Formula & System & Functional & Remark & Thickness t between the top and bottom planes of atoms [angstrom] & Height of the central anion above the average metal height [angstrom] & 2D electric polarization along the upward surface normal [pC/m] & Electrostatic potential jump across the slab, top minus bottom vacuum [V] \\
\hline
single-layer Ga$_{2}$Te$_{3}$ with an α-In$_{2}$Se$_{3}$-type structure & relaxed from a polar start, tetrahedral metal below and octahedral metal above & r2SCAN+rVV10 & not checked against measurements; the polar form is unstable; another form is lower than the polar one & 6.89 & 0.414 & -7.81 & -0.882 \\